| crystal | space group | functional | result | lab value |
|---|---|---|---|---|
| CaMn2O4 | Pbcm | r2SCAN+U+rVV10 | crystal density 4.70 g/cm3; signed distance to the hull of all other phases (positive above) -52 meV atom⁻¹ | density 4.64 g/cm³ (marokite, measured specific gravity) |
| B5Ir3Na2 | C2 | PBE | crystal density 8.00 g/cm3; signed distance to the hull of all other phases (positive above) 15 meV atom⁻¹; E_coh per atom 5.74 eV per atom; density of states at the Fermi level 0.18 per eV per atom | - |
| manganese(IV) oxide | Pa-3 | r2SCAN+U | crystal density 5.61 g/cm3; signed distance to the hull of all other phases (positive above) 162 meV atom⁻¹ | MnO2 (pyrolusite, P42/mnm): density 5.026 g/cm³ (specific gravity) |
| YNi4Si | Cmmm | r²SCAN | crystal density 7.32 g/cm3; signed distance to the hull of all other phases (positive above) -62 meV atom⁻¹; E_coh per atom 5.15 eV per atom; density of states at the Fermi level 0.59 per eV per atom | - |